{"formula": "NiCoFe₂", "sg": "P4mm, no. 99", "case": "-0.75% uniaxial strain along [100]", "xc": "EAM (force field)", "strain energy E_s [meV/atom]": 0.253, "uniaxial tensile stress (negative in compression) [GPa]": -1.092}